Calculated properties

Crystal, Symmetry, Theory, Reflectance at 450 nm [%], Reflectance at 550 nm [%], Reflectance at 633 nm [%], Reflectance at 650 nm [%]
NbVGaC, P-3m1, r2SCAN meta-GGA, 48, 49, 49, 48
fluorite PaO2, -, r2SCAN meta-GGA, 4, 33, 30, 49
Ag1 P1 Pt3, C2/m, r2SCAN meta-GGA, 45, 50, 53, 54
Ge4 Pt4 Sr3, Immm, r2SCAN meta-GGA, 47, 52, 52, 53